ωB97X-D3(BJ) predicts that gaseous Co(CO)(NO)(py) (name: carbonyl(nitrosyl)(pyridine)cobalt) has a Hirshfeld charge on the Co atom of 0.07 e, a Hirshfeld charge on the carbonyl ligand of -0.08 e, a Hirshfeld charge on the nitrosyl ligand of -0.27 e and a Hirshfeld charge on the pyridine ligand of 0.28 e.